DFT results

[r2SCAN+rVV10] otherwise clean InAs(110) surface, reaction AsH2* → AsH* + H* (decomposition of an adsorbed fragment; the group's H moves to a surface As atom that is three or more bonds from its site) at two bonded surface atoms (In-AsH2 and As-H), 1.57 nm² surface cell (remark: the surface rearranged as it relaxed): length of the new H-As bond in the product = 1.51 Å